| Compound | Space group | Case | Functional | Remark | Result |
|---|---|---|---|---|---|
| the reaction RuCl4* + Al* → RuCl3* + AlCl* on Al-terminated RuAl(100) precovered with 14.9 Al per nm² | - | 1.07 nm² cell | r²SCAN+rVV10//rev-vdW-DF2 | the same calculation in rev-vdW-DF2 missed its lab check on clean surfaces' barriers; the layer is metastable; the clean surface's value is doubtful; the barrier may be too low, as DFT didn't follow the whole path; only an estimate, as no saddle converged; further bonds break past the saddle | energy of the transition state less that on the clean surface, both relative to the gas 0.06 eV |
| BN | F-43m | Mg on B's site, charge +1, spin 1, about C3v symmetry, nucleus: B with 4 N at 1.51 to 1.58 Å, 1.51 Å from the atom with the most spin, mean of 3 alike | DD-PBE0 on HSE06 geometries | probably depends on the cell's size | isotropic ¹¹B hyperfine coupling a -6.66 MHz; axial ¹¹B hyperfine coupling b (A∥ = a + 2b) 0.51 MHz; quadrupole coupling eQVzz/h of ¹¹B -0.29 MHz; net spin on the atom (in its Voronoi cell) -0.004 electrons |
| amorphous InGaZnO_x (In/Ga/Zn molar ratio 2/3/1) | - | O atom (bonded to 2 In and 2 Ga; 3.11 Å from the defect) at an O vacancy (charge +2; the missing O was bonded to 2 In and 2 Zn; nearest metals In at 1.8 Å, Zn at 2.0 Å, Zn at 2.3 Å, In at 3.0 Å and Ga at 3.3 Å) | r²SCAN | not checked against measurements; a learned potential made the glass; without the cell's charged background, about 0.2 eV higher per unit of positive charge; with the core hole its sign may differ | initial-state O 1s binding-energy shift (relative to its element's mean in the defect-free film) 0.22 eV; initial-state O 1s binding-energy shift (relative to the same atom without the defect) -0.01 eV |
| β-Si3N4(0001) with 6.0 F and 6.0 NH per nm² | - | etch step (*N)2(*NH)SiF + HF(g) + HF(g) → (*N)(*NH)SiF2 + *NH + HF(g) (HF breaking the Si-N back bond (to *N), with a second HF as the proton's relay), 1.50 nm² cell | transition-state theory on HSE06-D3(BJ)//r²SCAN+rVV10 with a CCSD(T) cluster correction | r2SCAN+rVV10 missed its lab check on barriers; the saddle may be that of another motion; this method's largest rise lies between other states | log10 of the rate constant of crossing the barrier in s⁻¹ (from the adsorbed state, 25 °C) -5.8; log10 of the rate constant of crossing the barrier in s⁻¹ (from the adsorbed state, 250 °C) 1.6; log10 of the rate constant of crossing the barrier in s⁻¹ (from the adsorbed state, 600 °C) 5.5 |
| ordered In0.25Al0.75P | P-43m, No. 215 | Bi atom occupying an In lattice site (BiIn), ordered alloy | HSE | spin-orbit coupling matters here, and is left out; the host's gap may be too narrow | transition level above valence band (+2/+1) 0.72 eV; transition level below conduction band (+2/+1) 1.68 eV; transition level above valence band (+1/0) 1.25 eV; transition level below conduction band (+1/0) 1.15 eV |
| Al2SiO5 in the amorphous state | - | one Ne atom, site of lowest insertion energy in one supercell, nearest atom of the unperturbed glass 2.59 Å from its center, tightest contact Ne–O 2.64 Å | rev-vdW-DF2 on r²SCAN+rVV10 geometries | not checked against measurements; a learned potential made the glass | solution energy (from the free gas, negative if bound) 0.07 eV |
| baddeleyite (zirconium oxide) | - | Sc–Cl defect pair (ScZr–ClO), ground-state configuration in each charge state | HSE | not checked against measurements | relaxation volume (charge 0) 6.0 Å³; slope of the formation energy with tensile biaxial strain in the (001) plane (charge 0) -189 meV/%; slope of the formation energy with tensile strain under uniaxial stress along [100] (charge 0) -25 meV/% |
| monoclinic hafnium dioxide | - | Ti–Mg defect pair (TiHf–MgHf), ground-state configuration in each charge state | r²SCAN | the pair may not be bound; the supercell may bias an open shell's anisotropy; not checked against measurements | slope of the formation energy with tensile biaxial strain in the (001) plane (charge -3, Fermi level at the valence band top) -48 meV/%; slope of the formation energy with tensile strain under uniaxial stress along [100] (charge -3, Fermi level at the valence band top) -127 meV/% |
| interstitial H close to the interfaces between SiO2 and both polar basal faces of 4H-SiC (model 3) | - | 5.0 Å into the amorphous SiO2 from interface 1, the Si face, (0001), of 4H-SiC against SiO2, bonded to 1 O at charge +1, bonded to 1 Si at charge -1 | HISS | one site in one model; the same calculation in HSE06 missed its lab check | transition level above valence band of 4H-SiC (+1/-1) 2.41 eV |
| organosilicate glass (SiCOH) with one methyl group to each Si (modelled as Si22C22O33H66) | - | reaction Si-O + H2S → Si-SH + H-O of one molecule with one Si-O bond, at one 1.62 Å bond picked as typical, with the attacked Si bonded to 3 O and 1 C, and the leaving O to 2 Si at an angle of 148° to the bond | r²SCAN on r²SCAN+rVV10 geometries | the same calculation in r2SCAN+rVV10 missed its lab check on reaction energies; the glass is a bond-switching model | reaction energy (from the free gas and the empty glass, negative if favourable) 1.12 eV |
| a Si dangling bond (backed by three N) near the interface of Si3N4 on the polar faces of Al0.25Ga0.75N | - | 5.1 Å into the amorphous Si3N4 from interface 2, the N face, (000-1), of Al0.25Ga0.75N against Si3N4, total charge 0, reaction: Si• + NH3 → Si-NH2 + H | r²SCAN | one path at one site in one model; the bonds that change differ from those named; only H's modes are counted, with one too many at the saddle; not checked against measurements | zero-point correction to the forward barrier (with hydrogen) -0.208 eV; zero-point correction to the forward barrier (with deuterium) -0.147 eV; zero-point correction to the reverse barrier (with hydrogen) 0.054 eV; zero-point correction to the reverse barrier (with deuterium) 0.038 eV; zero-point correction to the reaction energy (with hydrogen) -0.262 eV; zero-point correction to the reaction energy (with deuterium) -0.186 eV |
| MoOI2–MoSi2(110) adsorption system (tetragonal substrate, molybdenum/silicon surface termination) | - | - | detailed balance with unit sticking on RPBE//rev-vdW-DF2 | the same calculation in rev-vdW-DF2 missed its lab check on binding energies | log10 of the desorption rate constant in s⁻¹ (200 °C) -14.6; log10 of the desorption rate constant in s⁻¹ (300 °C) -8.6; log10 of the desorption rate constant in s⁻¹ (400 °C) -4.4 |
| Ir(CH2CHCH2)(CO)3 adsorbed on Ir(100) | - | - | rev-vdW-DF2 | - | zero-point energy change on adsorption -0.01 eV; net Bader charge on the adsorbate -0.25 e; work function change on adsorption (one adsorbate per 1.86 nm²) -0.13 eV; highest harmonic wavenumber of the adsorbate 3059 cm-1 |
| Sb 6-mer on clean Si(100) reconstructed p(2×2) with buckled dimers | - | minimum-energy piled-up or vertical arrangement | r²SCAN+rVV10 | - | shortest Sb-Sb distance within the cluster 2.85 Å; shortest distance to a surface Si atom 2.56 Å; net Hirshfeld spin moment on the cluster 0.0 μB; adhesion energy against the free cluster frozen in this shape (positive if bound) 10.22 eV |
| polar orthorhombic (Pca21) ZrO2 with Lu on 6.25% of the cation sites and compensating vacancies on 1.56% of the O sites | - | (111) film at -2% biaxial strain, one quasi-random Zr30Lu2O63 cell, uniform polarization reversal with oxygen crossing the cation planes, through Pbcm | HSE06 on r²SCAN+rVV10 geometries | not checked against measurements | switching barrier 155.6 meV per formula unit |
| CO2 on silicon-terminated tetragonal WSi2(112) with a pre-existing CO coverage of 9.6 per nm² | - | simulation cell of 1.24 nm² in the surface plane | rev-vdW-DF2 | this method missed its lab check on clean surfaces; the surface itself rearranges; the layer rearranges into a lower form than its reference; an adsorbed state may be short-lived; the layer has a lower arrangement that the search missed; the search may have missed a lower arrangement of the layer; may include a further rebuilding of the surface; the layer is metastable; it binds differently on the clean surface | change in adsorption energy from the clean surface (positive if weaker) 1.61 eV |
| 4H-silicon carbide | P63mc, No. 186 | vacancy–S defect pair (VSi–SC), 4H polytype, charge 0, spin 1, on the hexagonal site of C and the hexagonal site of Si, about Cs symmetry, nucleus: Si with 4 C at 1.83 to 1.90 Å, 1.83 Å from the atom with the most spin, mean of 2 alike | PBEsol on HSE06 geometries | - | net spin on the atom (in its Voronoi cell) 0.006 electrons |
| Ge(GeH3)3-GeH3/H2O etch reaction (germanium cluster model, Ge-Ge bond breaking, NH3-assisted, aqueous) | - | direct mechanism with no adduct intermediate, 3 additional explicit waters, etchant concentration 1 mol/L | ωB97M-V/SMD//B3LYP-D4 | this method missed its lab check | electronic energy of the reactant complex relative to the separated reactants -33.9 kJ/mol; electronic energy of the first transition state relative to the separated reactants (Ge-O forms, Ge-Ge breaks and 2 H transfers) 75.4 kJ/mol; electronic energy of the intermediate relative to the separated reactants (with the bond broken and a new group on the center) 69.6 kJ/mol; electronic energy of the second transition state relative to the separated reactants (H transfer) 107.9 kJ/mol; electronic energy of the product complex relative to the separated reactants 4.6 kJ/mol |
| Pt(C2O4)2²⁻ ion in water solution | - | square planar, singlet, ligand bound by 4 carboxyl O; ligand, in any protonation state: oxalate | B3LYP-D4/C-PCM with no outer waters | - | zero-point energy 140.5 kJ/mol; coordination number of Pt 4 |
| InAs (110) surface, otherwise clean | - | reaction AsH3(g) + CH3* → AsH2* + CH4(g) (exchange with a surface group; the molecule's H atom bonds to the surface group's C atom, and the rest of the molecule stays on the surface) at a surface In atom, H bonded to a neighbouring As, A = 1.57 nm² per cell | transition-state theory on HSE06-D3(BJ)//r²SCAN+rVV10 | not checked against measurements | log10 of the rate of crossing the barrier in s⁻¹ (from the gas at 1 Torr, per free site, 400 °C) 0.6; log10 of the rate of crossing the barrier in s⁻¹ (from the gas at 1 Torr, per free site, 550 °C) 0.9; log10 of the rate of crossing the barrier in s⁻¹ (from the gas at 1 Torr, per free site, 700 °C) 1.1; log10 of the rate constant of crossing the barrier in s⁻¹ (from the adsorbed state, 400 °C) 4.8; log10 of the rate constant of crossing the barrier in s⁻¹ (from the adsorbed state, 550 °C) 6.0; log10 of the rate constant of crossing the barrier in s⁻¹ (from the adsorbed state, 700 °C) 6.9 |
| HfSiO4 | I41/amd | Si on Hf's site next to Ti on Hf's site, charge 0, atom: O with 2 Si at 1.65 to 1.72 Å and 1 Ti at 2.69 Å, 1.7 Å from the defect | PBEsol ΔSCF on r²SCAN geometries | such values missed their lab check | core-level O 1s binding-energy shift (relative to the perfect crystal) 0.35 eV |
| vacant O site near the interface between SiO2 and relaxed Si0.5Ge0.5(001) | - | distance to interface 1 = 3.1 Å, in a-SiO2, Si coordination number 2 | HSE | one site in one model | net spin moment (charge state 0) 0.00 μB; shortest distance across the vacancy, Si-Si (charge state 0) 2.46 Å |
| molybdenite (molybdenum(IV) sulfide) | P63/mmc, No. 194 | H–O defect pair (H(i)–O(S)), 2H polytype, at the measured lattice, charge 0, Cs symmetry, local vibrational mode: the 3rd highest of 4, a bend or wag of H across its bond to O | r²SCAN | - | isotope shift of the harmonic wavenumber (D in place of the defect's H) -150.8 cm-1; harmonic H/D wavenumber ratio (D in place of the defect's H) 1.293; isotope shift of the harmonic wavenumber (¹⁸O in place of ¹⁶O at the defect's O) -6.1 cm-1 |
| amorphous La2Si2O7 | - | reaction Si-O + NH3 → Si-NH2 + H-O of one molecule with one Si-O bond, lowest found in a search over such bonds | PBE0-D3(BJ) on r²SCAN+rVV10 geometries | the same calculation in r2SCAN+rVV10 missed its lab check on reaction energies; a learned potential made the glass; the search is unsure in glasses with a metal | reaction energy (from the free gas and the empty glass, negative if favourable) -0.32 eV |
| Si–O bond cleavage in Si(OSiH3)3-OSiH3 (a cluster model of SiO2) by H2F3⁻ in aqueous solution | - | associative attack at 1 molar etchant, with 3 more water molecules included explicitly | PBE0-D3(BJ)/SMD//B3LYP-D4 | this method missed its lab check; the change with temperature is unreliable | log10 of the Eyring rate per bond in s⁻¹ (80 °C, 1 mol/L of etchant) 1.9 |
| Na+Sc co-substituted rocksalt ZnO (cation-site fractions: 8.33% Na, 8.33% Sc) | - | zero stress, one Zn40Na4Sc4O48 special quasirandom structure (SQS) | DFT-LDA | the same calculation in r2SCAN+rVV10 missed its lab check | energy relative to the wurtzite phase 73.2 meV per formula unit |
| Ga-Zn-O in the amorphous phase (Ga:Zn at. ratio 2:1) | - | O atom (bonded to 3 Ga; 2.97 Å from the defect) at an O vacancy (charge +2; the missing O was bonded to 2 Ga and 1 Zn; nearest metals Ga at 1.8 Å, Zn at 2.3 Å, Ga at 2.4 Å, Ga at 3.1 Å and Ga at 3.1 Å) | HSE06 on r²SCAN geometries | such values missed their lab check; a learned potential made the glass | quadrupole coupling C_Q of ¹⁷O 5.81 MHz |
| zinc(II) oxide | - | S–Na defect pair (SO–NaZn), charge +3, C1 but nearly Cs symmetry, local vibrational mode: the 2nd highest of 6 found about its light atoms, an asymmetric O-S-O stretch | r²SCAN | its lab check passed, but had no case like this; further local modes may be missing | harmonic wavenumber 740 cm-1; harmonic wavenumber (³⁴S in place of ³²S at the defect's S) 732 cm-1 |
| indium(III) antimonide | - | Ni in an interstitial position (Ni(i)) | HSE | this charge state isn't settled | distance from the Ni atom to its nearest neighbour, Sb (charge +1) 2.66 Å |
| amorphous InGaZnO_x (In/Ga/Zn molar ratio 10/1/1) | - | In atom (bonded to 5 O; 2.95 Å from the defect) at interstitial H (charge +1; as a hydroxyl; nearest metals Zn at 2.5 Å, In at 2.8 Å, In at 2.9 Å, In at 2.9 Å and In at 3.0 Å) | r²SCAN | such values missed their lab check, which had only other elements; a learned potential made the glass | quadrupole coupling C_Q of ¹¹⁵In -210 MHz; field-gradient asymmetry η 0.57 |
| product complex of the gas-phase protolysis Ir(acac)(CO)2 + HBr → IrBr(CO)2 + Hacac | - | singlet; Hacac: acetylacetone (enol), acac: acetylacetonate | ωB97X-D3(BJ) | - | entropy at 298 K and 1 bar relative to the separated reactants -128.6 J/(mol K); total Hirshfeld charge on the first reactant's atoms 0.14 e |
| amorphous InGaZnO_x (In/Ga/Zn molar ratio 3/2/1) | - | O atom (bonded to 2 In, 1 Ga and 1 Zn; 3.73 Å from the defect) at an O vacancy holding two H (charge 0; as two H on metals; the missing O was bonded to 2 In and 2 Ga; nearest metals Ga at 1.6 Å, Ga at 1.9 Å, In at 2.9 Å, In at 3.4 Å and In at 3.5 Å) | r²SCAN | such values missed their lab check; a learned potential made the glass; includes a lasting rearrangement of the glass | quadrupole coupling C_Q of ¹⁷O -1.77 MHz; field-gradient asymmetry η 0.67 |